| Compound | Symmetry | System | Theory | Remark | Result | experiment |
|---|---|---|---|---|---|---|
| Pd3ZnO6 (palladium zinc oxide) | Cmmm, #65 | - | mBJ | - | reflectance R at λ = 589 nm 37.16 %; RI at 589 nm 4.021; extinction coefficient at 589 nm 0.620; RI at 193 nm 1.467; extinction coefficient at 193 nm 1.423 | - |
| HfTiP (hafnium titanium phosphide) | P-62m, #189 | - | LAK | - | reflectance R at λ = 589 nm 61.38 %; RI at 589 nm 2.991; extinction coefficient at 589 nm 3.880; RI at 193 nm 2.319; extinction coefficient at 193 nm 1.914 | - |
| scheelite-type lutetium orthovanadate | I4_1/a, #88 | - | HSE06+BSE | - | reflectance R at λ = 589 nm 15.65 %; RI at 589 nm 2.309 | - |
| Fe4Co3PdB4 (iron cobalt palladium boride) | Amm2, #38 | - | GGA-PBEsol | - | reflectance R at λ = 589 nm 56.25 %; RI at 589 nm 3.272; extinction coefficient at 589 nm 3.416; RI at 193 nm 1.615; extinction coefficient at 193 nm 1.982 | - |
| AlGaNSb | Pmn2_1, #31 | - | r²SCAN | doubtful: the cell's symmetry or starting geometry may have kept it from a lower structure | reflectance R at λ = 589 nm 50.55 %; RI at 589 nm 1.714; extinction coefficient at 589 nm 2.549; RI at 193 nm 1.388; extinction coefficient at 193 nm 1.913 | - |
| AuCd-type IrMo | - | - | r²SCAN | - | reflectance R at λ = 589 nm 55.84 %; RI at 193 nm 1.152 | - |
| Ta-Ni-Pd compound TaNi2Pd | Pmmn, #59 | - | r²SCAN | - | reflectance R at λ = 589 nm 54.45 %; RI at 589 nm 4.386; extinction coefficient at 589 nm 3.083; RI at 193 nm 1.400; extinction coefficient at 193 nm 2.213 | - |
| MgVO3 (magnesium vanadium oxide) | Cmcm, #63 | -3% (010) biaxial strain, out-of-plane dimension fixed | rSCAN | - | reflectance R at λ = 589 nm 15.76 %; RI at 589 nm 2.291; extinction coefficient at 589 nm 0.221; RI at 193 nm 1.939; extinction coefficient at 193 nm 1.056 | - |
| CdSnSSe | P2/m, #10 | -2.4% (001) biaxial strain, out-of-plane dimension fixed | r²SCAN | doubtful: differences from other cells or methods may come from unequal k-meshes, smearings or other settings | reflectance R at λ = 589 nm 48.36 %; RI at 589 nm 3.948; extinction coefficient at 589 nm 2.469 | - |
| Pd-Au-Sn compound Pd2AuSn | Pmmm, #47 | - | r²SCAN | - | reflectance R at λ = 589 nm 59.23 %; RI at 589 nm 2.615; extinction coefficient at 589 nm 3.548; extinction coefficient at 193 nm 1.862 | - |
| spinel titanium disulfide | - | - | rSCAN | - | reflectance R at λ = 589 nm 43.84 %; RI at 589 nm 2.447; extinction coefficient at 589 nm 2.355; RI at 193 nm 0.977; extinction coefficient at 193 nm 1.794 | TiS2 (P-3m1): refractive index 3.7 |
| Sr3GeO | Pnma, #62 | - | SG4 | - | reflectance R at λ = 589 nm 45.31 %; RI at 589 nm 3.645; extinction coefficient at 589 nm 2.255; RI at 193 nm 1.087; extinction coefficient at 193 nm 1.328 | - |
| Al2In4NAs5 | P3m1, #156 | 1.5 GPa | r²SCAN | - | reflectance R at λ = 589 nm 29.82 %; RI at 589 nm 3.368; extinction coefficient at 589 nm 0.343; RI at 193 nm 1.436; extinction coefficient at 193 nm 2.464 | - |
| GaMgSiN3 | Cc, #9 | - | HSE06+BSE | - | reflectance R at λ = 589 nm 14.22 %; RI at 589 nm 2.211 | - |
| TiAl2 | Cmmm | +4.5% shear strain between [001] and [010] | GGA-PBEsol | - | reflectance R at λ = 589 nm 55.94 %; RI at 589 nm 3.110; extinction coefficient at 589 nm 3.368; RI at 193 nm 1.184; extinction coefficient at 193 nm 3.137 | - |
| Ag2O | Imma | - | GGA-PBEsol | - | reflectance R at λ = 589 nm 31.52 %; RI at 589 nm 3.202; extinction coefficient at 589 nm 1.023; RI at 193 nm 1.476; extinction coefficient at 193 nm 1.283 | Ag2O (Pn-3m): refractive index 2.7 |
| Sn2STe | P4/mmm, #123 | - | r2SCAN+rVV10 | - | reflectance R at λ = 589 nm 64.50 %; RI at 589 nm 4.501; extinction coefficient at 589 nm 4.523; RI at 193 nm 1.243; extinction coefficient at 193 nm 1.519 | - |
| FeTlO3 | R-3 | - | AK13 | - | reflectance R at λ = 589 nm 38.60 %; RI at 589 nm 2.716; extinction coefficient at 589 nm 1.971; RI at 193 nm 1.196; extinction coefficient at 193 nm 1.571 | - |
| Cd2Hg2S3Te | P4mm, #99 | - | r²SCAN | - | reflectance R at λ = 589 nm 28.67 %; RI at 589 nm 2.936; extinction coefficient at 589 nm 0.986; RI at 193 nm 1.667; extinction coefficient at 193 nm 1.715 | - |
| Ti-Ta-Al compound Ti2TaAl3 | Cmmm, #65 | uniaxial strain ∥ [100]: -3.6% | LDA | - | reflectance R at λ = 589 nm 52.01 %; RI at 589 nm 3.196; extinction coefficient at 589 nm 3.005; RI at 193 nm 1.726; extinction coefficient at 193 nm 2.907 | - |
| MgHg3Se3Te | Pmm2 | - | r²SCAN | - | reflectance R at λ = 589 nm 42.56 %; RI at 589 nm 3.843; RI at 193 nm 1.293; extinction coefficient at 193 nm 1.718 | - |
| MgBa2SeO6 | Fm-3m, #225 | biaxial ε∥ = -2.4%, (001) plane | HSE | - | reflectance R at λ = 589 nm 10.96 %; RI at 589 nm 1.990; extinction coefficient at 589 nm 0.000; RI at 193 nm 2.041; extinction coefficient at 193 nm 0.142 | - |
| FeKO6I | P312, #149 | 5 GPa | HSE | - | reflectance R at λ = 589 nm 11.41 %; RI at 589 nm 2.020; extinction coefficient at 589 nm 0.000; RI at 193 nm 2.037; extinction coefficient at 193 nm 0.679 | - |
| Mg4NiPd2Ag | R-3m | - | GGA-PBEsol | - | reflectance R at λ = 589 nm 67.20 %; RI at 589 nm 1.417; extinction coefficient at 589 nm 3.383; RI at 193 nm 1.022; extinction coefficient at 193 nm 1.316 | - |
| In5H9 (indium hydride) | I4mm, #107 | - | rev-vdW-DF2 | - | reflectance R at λ = 589 nm 41.02 %; RI at 589 nm 1.933; extinction coefficient at 589 nm 2.123; RI at 193 nm 0.777; extinction coefficient at 193 nm 1.550 | - |
| CrB-type niobium monoboride | - | biaxial ε∥ = +1%, (010) plane | r²SCAN | - | reflectance R at λ = 589 nm 53.08 %; RI at 589 nm 3.162; extinction coefficient at 589 nm 3.103; RI at 193 nm 1.924; extinction coefficient at 193 nm 2.213 | - |
| Nb4ZnAlC2 | P-6m2 | - | MN15-L | - | reflectance R at λ = 589 nm 42.66 %; RI at 589 nm 3.172; extinction coefficient at 589 nm 2.173; RI at 193 nm 2.173; extinction coefficient at 193 nm 2.217 | - |
| RhSbTe | Pmn21 | - | GGA-PBEsol | - | reflectance R at λ = 589 nm 52.75 %; RI at 589 nm 4.860; extinction coefficient at 589 nm 2.608; RI at 193 nm 1.493; extinction coefficient at 193 nm 2.107 | - |
| Rb3ReO4 | Imm2 | -1.2% uniaxial strain along [001] | r2SCAN0 | - | reflectance R at λ = 589 nm 7.981 %; RI at 589 nm 1.788; extinction coefficient at 589 nm 0.000; RI at 193 nm 2.143; extinction coefficient at 193 nm 0.315 | - |
| Ag-Cu-Al compound Ag4CuAl5 | P4/mmm, #123 | - | GGA-PBEsol | - | reflectance R at λ = 589 nm 77.67 %; RI at 589 nm 1.522; extinction coefficient at 589 nm 4.572; extinction coefficient at 193 nm 1.737 | - |
| Mg3YTe4 (magnesium yttrium telluride) | Cmmm, #65 | - | GGA-PBEsol | - | reflectance R at λ = 589 nm 25.48 %; RI at 589 nm 3.011; extinction coefficient at 589 nm 0.270; RI at 193 nm 1.151; extinction coefficient at 193 nm 2.272 | - |
| HfSiCSn | Pmm2, #25 | - | r²SCAN | - | reflectance R at λ = 589 nm 43.05 %; RI at 589 nm 2.422; extinction coefficient at 589 nm 2.303; RI at 193 nm 1.710; extinction coefficient at 193 nm 1.990 | - |